DFT results

- teepleite (Na2[B(OH)4]Cl): r2SCAN hole effective mass in the ab plane 3.5 mₑ, c-axis hole mass m_h,c 39 mₑ